* intermetallic Ca2NiCu3Sn4 (P-4m2, #115): r2SCAN meta-GGA volume per atom 20.8 Å3/atom